## CrSi (chromium monosilicide) (F-43m)
SCAN results
magnetization M: 1.04 Bohr magnetons per atom